Calculations on NiPd7B4 (Cm) with BEEF-vdW (remark: doubtful: the cell and its end members may not have kept one structure) yield an E_mix (ref. Pd2B and Ni2B, both Pnnm) of 32.29 meV atom⁻¹.